Computed values

We ran r²SCAN on Cu substituting for Mo at the coincidence interface of tetragonal MoSi$_2$(110) with bcc Ta(110) (one solute atom per 1.06 nm², matched at 3:7 surface cells, rotated by 24.7°, Ta strained by 1.4% and -3.1%) (remark: not checked against measurements; an idealized interface, with no sites tried inside the Ta; the conductor would break within itself first) and found that its free-surface segregation energy from a substitutional site in bulk MoSi2 (negative if bound) (solute on the MoSi2 fracture surface) is -3.10 eV.